Computed values

r2SCAN, Reuss's bound at 300 K gives CdBiO₃ in R3, no. 146 a Reuss bulk modulus KR at 300 K (r2SCAN) of 106.1 GPa. r2SCAN, Reuss's bound at 300 K gives orthorhombic dicalcium silicide a Reuss bulk modulus KR at 300 K (r2SCAN) of 36.7 GPa.